Formula & System & Theory & Remark & C 1s BE (vs. E_vac of the adsorbate-free surface, one-point calibration to experiment) [eV] \\
\hline
α-cristobalite SiO2(101) with 2.4 OSiMe3 and 2.4 OH per nm² & C atom (in a molecule with no bond to the surface; bonded to H and 2 C; one of 5 alike) of intact adsorbed benzaldehyde, coverage 0.61 per nm² & r2SCAN ΔSCF on r2SCAN+rVV10 geometries & its lab check passed, but had no case like this; one of several forms of this termination; at best metastable, as a reacted form is lower & 290.24 \\